Calculated properties

| Formula | Space group | Case | Functional | Remark | Result |
|---|---|---|---|---|---|
| ScTb2Se3 | No. 164 | - | anisotropic Eliashberg theory in r2SCAN | - | anisotropic Eliashberg Tc (r2SCAN) 6.8 K |
| PrYTe2 | R-3m | - | r2SCAN+rVV10 | - | width of the photon-energy range with indefinite permittivity 0.00 eV; C* 35; CIELAB lightness 55; CIELAB a* 24; CIELAB b* 26; lowest of the three principal plasma energies 4.80 eV |
| post-perovskite PtCaO3 | - | - | GGA-PBEsol | - | mean linear thermal expansion coefficient at 300 K (full QHA, PBEsol) 8.1 ppm/K; fraction of the positive expansion contribution compensated by NTE modes (mode Grüneisen parameter γi < 0) at 300 K, calculated with PBEsol 0.00 % |
| Al7As3S6 | No. 36 | - | r2SCAN+rVV10 | - | calculated density 2.80 g cm⁻³; cohesive energy 4.35 eV atom⁻¹ |
| Pd5MgS | No. 123 | - | r²SCAN | - | heat of formation -0.4 eV atom⁻¹ |
| InAsS | No. 62 | - | r2SCAN+rVV10 | - | bulk modulus B0 34 GPa |
| Ru6ThY2 | No. 166 | - | r2SCAN, from the Fermi surface | - | mean intraband plasma frequency 2.57 eV |
| Ti3LiN4 | No. 221 | - | G0W0 from r2SCAN | - | τe at 2 eV (G₀W₀) 7.0 fs; electron IMFP at 2 eV (G0W0) 2.5 nm; electron IMFP at 5 eV (G0W0) 1.2 nm; hot-hole lifetime at 2 eV (G0W0) 12.6 fs; hot-hole inelastic mean free path λh at 2 eV from one-shot GW 5.9 nm |
| GaPdNa8 | No. 129 | - | r²SCAN | - | width of the photon-energy range with indefinite permittivity 0.00 eV; C* 3; CIELAB lightness 94; CIELAB a* 0.00; CIELAB b* 3; lowest of the three principal plasma energies 4.21 eV |
| Al7Si | Fm-3m | - | r²SCAN | - | shear modulus 32 GPa; Young's modulus of elasticity 85 GPa |
| Al2AuLi | No. 225 | - | r²SCAN | - | atomic volume 15 Å3/atom |
| SnZrTe3 (0001) | No. 148 | - | r²SCAN | - | valence band maximum below the vacuum level 4.5 eV |
| Pd2Rb4PoSe2S | No. 25 | - | vdW-DF3-opt2 | - | calculated density 5.27 g cm⁻³ |
| PtYSb | No. 216 | temperature: 300, bands: hse06, carriers: holes, doping: 19 | r2SCAN's bands fitted to HSE06's (with spin-orbit coupling) | - | HSE06+SOC band gap of the bands used 0.58 eV |
| cubic AlSb (100) | - | - | r²SCAN | - | surface formation energy 0.9 J/m2 |
| Mg2K3RbSb2 | No. 99 | - | r2SCAN, for the best-conducting or the mean polarisation | above a zero of ε1 at 0.32 eV that is too damped to count | lowest plasmon energy (best-conducting or mean polarization) 1.16 eV |